{"formula": "HfZrSe10", "sg": "Amm2", "xc": "HSE06+D3(BJ)", "excess enthalpy over a mechanical mixture of Cmcm ZrSe5 and Cmcm HfSe5 [meV/atom]": -0.001}